First-principles data

| compound | space group | system | method | remark | result |
|---|---|---|---|---|---|
| hafnium tantalum carbide (Hf<sub>2</sub>Ta<sub>3</sub>C<sub>5</sub>) | R-3m, #166 | N-on-C substitution (site 2 of 3), 20% N-doped | GGA-PBE | - | N(E) within ~0.4 eV of E<sub>F</sub> 0.272 states/eV per atom |
| C14 Be2V | P63/mmc | (10-10) surface, 3.8 Å film | GGA-PBE | - | theoretical band gap 0.00 eV |
| lithium germanide (LiGe) | I4<sub>1</sub>/amd, #141 | (001) surface, film 5.7 angstroms in thickness | GGA-PBEsol | - | surface energy per unit area 0.52 J/m² |
| As<sub>4</sub>Sb | C2/m, #12 | Si-on-Sb substitution, substituted fraction x = 1/6 | GGA-PBE | - | cell parameter a 7.718 Å; lattice parameter b 3.894 Å; length of lattice vector c 16.01 Å; mean distance between the dopant and its 6 nearest neighbours 2.871 Å; per-atom volume change ΔV/V<sub>0</sub> -1.308 % |
| magnesium tin lead oxide (Mg<sub>4</sub>SnPbO<sub>8</sub>) | F-43m, #216 | - | DFT-LDA | doubtful | m<sub>h</sub>* (harmonic average over directions) 0.701 m_e |
| lithium iron oxide (LiFeO<sub>2</sub>) | I4<sub>1</sub>/amd, #141 | (001) surface, film 6.1 angstroms in thickness | MACE-MPA-0 (machine-learned potential) | - | surface energy per unit area 0.81 J/m² |
| GaInSSe | P-6m2, #187 | neutral Ga-on-In antisite defect, 32-atom host supercell, chemical potentials taken from the elemental phases | PBE+D3 | doubtful: it includes the strain energy of another functional's geometry | defect formation energy -0.25 eV |
| Ni2PAs | C2/m | neutral As-on-P antisite, 32-atom cell, from the pure elements | GGA-PBEsol | - | defect formation energy 0.43 eV |
| InSb | - | (10-10) film, about 12 Å thick, with Bi for the outermost Sb | GGA-PBEsol | - | mean nearest-neighbor separation 2.817 Å; thickness t measured between outermost atomic centres 10.14 Å; substituent–host nearest-neighbor distance in the film 2.822 Å |
| Be<sub>2</sub>Cd<sub>2</sub>S<sub>3</sub>Te | P3m1, #156 | neutral Cd-on-Be antisite defect (site 1 of 2), 32-atom simulation cell | GGA-PBE | - | average outward movement of the atoms coordinating the defect site 0.253 Å; maximum atomic displacement in the host lattice 0.377 Å |
| titanium vanadium silicide (TiVSi<sub>2</sub>) | Immm, #71 | (100) surface, film 3.4 angstroms in thickness | GGA-PBEsol | - | mean nearest-neighbor separation 2.494 Å; geometric slab thickness excluding atomic radii 1.999 Å; separation of the closest pair of atoms 2.481 Å |
| Ti-Ag-Cu compound Ti<sub>2</sub>AgCu | P4mm, #99 | Nb-on-Ti substitution (next to 2 Ag, 4 Cu and 8 Ti), substituted fraction x = 1/16 | SevenNet-l3i5 (machine-learned potential) | - | ΔE<sub>sub</sub> 0.36 eV |
| PdNb2O3S3 | Cm | - | MACE-MPA-0 (machine-learned potential) | doubtful: it includes the strain energy of another functional's geometry | E<sub>form</sub> -1.30 eV/atom |
| tin phosphide (SnP<sub>3</sub>) | R-3m, #166 | neutral P vacancy, P-rich environment, 32 atoms per supercell | PET-MAD-S 1.6 (machine-learned potential) | - | defect formation energy 1.34 eV |
| ordered W<sub>0.5</sub>Mo<sub>0.5</sub>O<sub>3</sub> | Pmn2<sub>1</sub>, #31 | 2D form, 1L | r2SCAN0 | doubtful | electron affinity χ 6.54 eV |
| HLiO | P4/nmm, #129 | 2D form, 1L | HSE06@PBE | - | ionisation energy 6.57 eV |